Calculated properties

We ran PBEsol ΔSCF on r2SCAN+rVV10 geometries on a Si atom (in Cl3Si; bonded to 3 Cl, and to N of the surface) of the adsorbed product of the step N-H* + SiCl4 → N-SiCl3* + HCl on NH2/NH-terminated β-Si3N4(0001) with 6.0 NH2 nm⁻² and 6.0 NH nm⁻² (coverage = 0.67/nm2) (remark: its lab check passed, but had no case like this; the product may have lower forms) and found that its Si 2p3/2 binding energy (referenced to the vacuum level of the adsorbate-free surface, calibrated to one measured line) is 107.15 eV and its Si 2p3/2 binding energy shift relative to the substrate peak is 2.60 eV. We ran r2SCAN ΔSCF on r2SCAN+rVV10 geometries on a surface Si atom (bonded to H and 3 Si; 0.3 Å below the adsorbate-free surface's top heavy atom) beside reacted MeSH (split into CH3S (on Si) and H (on Si)) on p(2×2) asymmetric-dimer reconstruction of clean Si(100) (coverage = 0.85/nm2) (remark: its lab check passed, but had no case like this; other products may be lower) and found that its Si 2p3/2 binding energy (referenced to the vacuum level of the adsorbate-free surface, calibrated to one measured line) is 104.34 eV, its Si 2p3/2 binding energy shift relative to the substrate peak is 0.10 eV, its initial-state part of BE(Si 2p3/2) − BE(substrate Si 2p3/2) is -0.17 eV and its relaxation contribution to the Si 2p3/2 chemical shift with respect to the substrate peak is 0.27 eV. When a Si atom (in ClH2Si; bonded to 2 H and Cl, and to As of the surface) of reacted SiH2Cl2 (split into ClH2Si (on As) and Cl (on Ga)) on bare, unpassivated (110) GaAs (coverage = 0.74/nm2) is calculated with PBEsol ΔSCF on r2SCAN+rVV10 geometries (remark: its lab check passed, but had no case like this; other products may be lower), the Si 2p3/2 binding energy (referenced to the vacuum level of the adsorbate-free surface, calibrated to one measured line) is 106.26 eV. When a Si atom (in CH3Cl2Si; bonded to C and 2 Cl, and to O of the surface) of reacted SiMeCl3 (split into CH3Cl2Si (on O) and Cl (with no bond to the surface)) on amorphous Al2O3 with a surface OH density of 7.2 nm⁻² (coverage = 0.90/nm2) is calculated with HSE06 ΔSCF on r2SCAN+rVV10 geometries (remark: its lab check passed, but had no case like this; one small patch, and a learned potential made the glass; the surface is metastable, as it has a lower form; other products may be lower), the Si 2p3/2 binding energy (referenced to the vacuum level of the adsorbate-free surface, calibrated to one measured line) is 107.68 eV. We ran PBEsol ΔSCF on r2SCAN+rVV10 geometries on a surface Si atom (bonded to O and 2 C, and to O of the adsorbate; 1.3 Å below the adsorbate-free surface's top heavy atom) beside reacted HCOOH (turned into C2H5O2 (with CH3 from the slab, on Si)) on α-cristobalite SiO2 (101) with a trimethylsiloxy grafting density of 2.4 nm⁻² and a surface OH density of 2.4 nm⁻² (coverage = 0.61/nm2) (remark: its lab check passed, but had no case like this; one of several forms of this termination; other products may be lower) and found that its Si 2p3/2 binding energy (referenced to the vacuum level of the adsorbate-free surface, calibrated to one measured line) is 106.44 eV and its Si 2p3/2 binding energy shift relative to the substrate peak is -1.15 eV. We ran r2SCAN ΔSCF on r2SCAN+rVV10 geometries on a Si atom (bonded to O and 3 C) of intact adsorbed SiMe3(OEt) on clean Mo(110) (coverage = 0.89/nm2) (remark: its lab check passed, but had no case like this; the hole is probably overscreened in this small cell) and found that its EB(Si 2p3/2) (EF = 0, calibrated to one experimental line) is 101.71 eV. We ran RPBE ΔSCF on r2SCAN+rVV10 geometries on a Si atom (in C6H15O3Si; bonded to 3 O, and to O of the surface) of reacted Si(OEt)4 (split into C6H15O3Si (on Ir and O) and C2H5O (on Ir)) on Ir(111) with one fcc-bound O atom per four top-layer Ir atoms (2×2 periodicity) (coverage = 0.98/nm2) (remark: its lab check passed, but had no case like this; other products may be lower) and found that its EB(Si 2p3/2) (EF = 0, calibrated to one experimental line) is 101.28 eV. We ran PBEsol ΔSCF on r2SCAN+rVV10 geometries on a surface Si atom (bonded to Cl, 2 Si and Ge; 2.1 Å below the surface's top heavy atom) of Cl-terminated Si0.5Ge0.5(100)-(2×1) (one Cl per dimer atom) (remark: one random arrangement of the alloy) and found that its Si 2p3/2 binding energy (referenced to the vacuum level, calibrated to one measured line) is 106.04 eV and its Si 2p3/2 binding energy shift relative to the substrate peak is 0.68 eV.